Calculated properties

α-cristobalite SiO2(101) with 4.9 single silanols per nm², reaction O-H* + SiCl4 + NH3 → O-SiCl3* + NH3·HCl (first ligand exchange), 1.63 nm² cell; transition-state theory on HSE06-D3(BJ)//r²SCAN+rVV10 with a CCSD(T) cluster correction (remark: r2SCAN+rVV10 missed its lab check on barriers); log10 of the rate constant of crossing the barrier in s⁻¹ (from the adsorbed state, 100 °C): 5.6; log10 of the rate constant of crossing the barrier in s⁻¹ (from the adsorbed state, 200 °C): 6.7; log10 of the rate constant of crossing the barrier in s⁻¹ (from the adsorbed state, 300 °C): 7.4; log10 of the rate constant of crossing the barrier in s⁻¹ (from the adsorbed state, 400 °C): 8.0
β-Si3N4 (0001) slab, Si-H coverage 6.0 nm⁻² and NH coverage 6.0 nm⁻², etch step (*N)2(*NH)SiH + HF(g) + HF(g) → (*N)2(*NH)SiF + HF(g) + H2(g) (HF replacing H, with a second HF as the proton's relay), 1.50 nm² surface cell; transition-state theory on RPBE//r²SCAN+rVV10 (remark: r2SCAN+rVV10 missed its lab check on barriers); log10 of the rate constant of crossing the barrier in s⁻¹ (from the adsorbed state, 25 °C): -17.1; log10 of the rate constant of crossing the barrier in s⁻¹ (from the adsorbed state, 250 °C): -4.6; log10 of the rate constant of crossing the barrier in s⁻¹ (from the adsorbed state, 600 °C): 2.0